{"compound": "Ca2Ir2InSn3 intermetallic", "space_group": "Cm, #8", "system": "(010) surface, slab thickness = 10.8 Å", "method": "r2SCAN", "E_surf [J/m^2]": 1.17}